HSE06 predicts that Cs<sub>2</sub>TlBi in P2<sub>1</sub>/m, No. 11 has a theoretical min. direct gap of 0.81 eV, a theoretical band gap with SOC of 0.38 eV and a theoretical lowest direct energy gap with spin–orbit effects of 0.47 eV. HSE06 gives Cs4PbO4 in P21/c a theoretical min. direct gap of 3.38 eV, a theoretical band gap with SOC of 3.39 eV and a theoretical lowest direct energy gap with spin–orbit effects of 3.39 eV. HSE06 gives K3SrCd2Cl9 in P-3m1 a theoretical min. direct gap of 4.63 eV and a theoretical band gap with SOC of 4.61 eV. HSE06 gives Mg2CdOsO6 in R3 a theoretical min. direct gap of 0.76 eV.